Calculated properties

According to r²SCAN+U, monoclinic MnV4O12 in C2, no. 5 has a Neel temperature of 3.3 K, a mean-field critical temperature of 4.6 K, a Weiss temperature of -3.0 K, an energy span of the magnon dispersion of 0.93 meV, a maximum magnon velocity v_max of 0.49 km/s and a minimum spin-wave velocity of 0.29 km/s.
At the DFT-HSE06 level, monoclinic Y3GeO5(OH)3 in P21/m, no. 11 shows a calculated bandgap of 6.10 eV.
According to r²SCAN+rVV10, monoclinic Na3Ca2PaTe6 in C2/m, no. 12 has a calculated bandgap of 1.41 eV.
According to DFT-r2SCAN, rhombohedral In2Ti6Si2O(PO4)12 in R-3, no. 148 has a number of electrons in occupied 5s states per In atom of 0.5, a DOS-weighted average of E − E_VBM over occupied In 5s states of -6.72 eV, a number of electrons in occupied 5p states per In atom of 0.7, a DOS-weighted average of E − E_VBM over occupied In 5p states of -5.02 eV, a number of electrons in occupied 3d states per Ti atom of 1.9 and a DOS-weighted average of E − E_VBM over occupied Ti 3d states of -3.89 eV.
According to DFT-r2SCAN, tetragonal Ba3Mg2Zn in P4/mmm, no. 123 has an enthalpy of formation of -0.08 eV per atom.
According to DFT-r2SCAN, the 237Np Mössbauer spectrum of monoclinic Rb2TlNpBr6 in P21/c, no. 14 has a δIS (Np, rel. to NpAl2) of 29 mm/s.
At the r²SCAN+U level, LiCrGeO4 in Imma shows a mean atomic volume of 9.9 Å3/atom.
According to DFT-r2SCAN, tetragonal Sr2Pd3GaAl4 in P-4m2, no. 115 has an enthalpy of formation of -0.67 eV per atom.
At the r²SCAN+rVV10 level, C6H14Mn2N2O10P2 in P21/c shows a number of electrons in occupied 2p states per C atom of 2.3, a DOS-weighted average of E − E_VBM over occupied C 2p states of -6.87 eV, a number of electrons in occupied 3p states per P atom of 1.4, a DOS-weighted average of E − E_VBM over occupied P 3p states of -6.95 eV, a number of electrons in occupied 2p states per O atom of 4.9 and a DOS-weighted average of E − E_VBM over occupied O 2p states of -4.63 eV.
According to r²SCAN+U, VW4O12 in Fmmm has a mean atomic volume of 12.2 Å3/atom.
According to DFT-r2SCAN, MnCo2 in P-3m1 has a net magnetic moment μ of 2.41 μB per atom.
At the DFT-r2SCAN level, orthorhombic LaIrSn2 in Cmcm, no. 63 shows a La 5d contribution to N(EF) in states per eV per La atom of 0.35, a La 4f contribution to N(EF) in states per eV per La atom of 0.073, an Ir 5d contribution to N(EF) in states per eV per Ir atom of 0.31, a Sn 5s contribution to N(EF) in states per eV per Sn atom of 0.049 and a Sn 5p contribution to N(EF) in states per eV per Sn atom of 0.19.
At the r²SCAN+U+rVV10 level, CuCoCl3 in C2/m shows a b-axis hole mass mh,b of 1.6 m₀ and a mh* (∥ a) of 4.0 m₀.
At the DFT-r2SCAN level, orthorhombic Ca2Ag5Al5 in Amm2, no. 38 shows a NN Ag–Al separation of 2.57 Å, a NN Ca–Ag separation of 3.25 Å and a NN Ca–Al separation of 3.26 Å.
According to DFT-r2SCAN, Li3Pd2Sb in I41/amd has an enthalpy of formation of -0.57 eV per atom.
According to DFT-r2SCAN, Y2RhGa3 in P63/mmc has a zz component of the Y electric-field-gradient tensor in its principal axis system of 1.80 ×10²¹ V/m², a quadrupole asymmetry parameter for yttrium of 0.00, a zz component of the Rh electric-field-gradient tensor in its principal axis system of 4.42 ×10²¹ V/m², a quadrupole asymmetry parameter for rhodium of 0.00, a zz component of the Ga electric-field-gradient tensor in its principal axis system of -7.36 ×10²¹ V/m² and a quadrupole asymmetry parameter for gallium of 0.37.